crystal	symmetry	case	functional	remark	result
SrI2	P42/mnm	type: fluorite	the RPA on a second structure type (on r2SCAN's orbitals)	-	ΔE_RPA of the fluorite-type structure relative to this phase 11 meV per atom; magnitude of the RPA total-energy difference vs. the CaF₂-type phase 11 meV per atom
CrNiSi₂	C2/m	-	r²SCAN	-	net magnetic moment μ 0.00 μB per atom
NbW₃O₈	Pmmm	-	GGA-PBEsol	-	D_calc 9.62 g/cm3; E_hull (compound itself excluded from the hull) 80 meV per atom; density of states at the Fermi energy 0.42 per eV per atom
Ca₂AlAsO₆	P2₁/c	-	r²SCAN	-	D_calc 4.59 g/cm3; E_hull (compound itself excluded from the hull) 71 meV per atom; energy of cohesion 5.46 eV per atom
Rh₂FeIn	Fm-3m	(110) face	r²SCAN	-	E_surf 1.61 J m⁻²
LuYMnAl₃	P6₃mc	-	r²SCAN	-	enthalpy of formation -0.50 eV per atom
Cd3IrO6	R-3	-	HSE	-	calculated bandgap 1.61 eV
Bi₂CrSbS₆	P2₁/m	-	r²SCAN	-	V/N 23.0 Å³ per atom
MgAl₆As₄Te₄	F-43m	-	HSE	-	enthalpy of formation -0.60 eV per atom
MnFeO₃	P-1	-	r2SCAN+U	-	bulk modulus B 189 GPa
Ti2O3	C2/c	-	r2SCAN+U	the magnetic order is undecided	highest magnetic moment on any atom 0.64 μ_B; saturation magnetization 0.00 T
WMn₆Al	Pmmm	-	r²SCAN	-	highest magnetic moment on any atom 3.66 μ_B; saturation magnetization 0.19 T; magnitude of the spin polarisation P at the Fermi energy 44 %; FM stabilisation energy against the most favourable competing order -94.2 meV per magnetic atom
Mg₃MnFe₄Mo₄O₁₆	P2	-	r2SCAN+U	-	calculated bandgap 1.53 eV
Ir₂SiO₆	P2₁	-	r²SCAN	the magnetic order is undecided	highest magnetic moment on any atom 0.34 μ_B; saturation magnetization 0.06 T; magnitude of the spin polarisation P at the Fermi energy 7 %; FM stabilisation energy against the most favourable competing order 3 meV per magnetic atom
ZnBeSiO₄	R3	-	HSE	-	enthalpy of formation -2.53 eV per atom
manganese orthogermanate (Mn₂GeO₄)	I-42d	-	r²SCAN	-	highest magnetic moment on any atom 3.99 μ_B; saturation magnetization 0.00 T; FM stabilisation energy against the most favourable competing order -79 meV per magnetic atom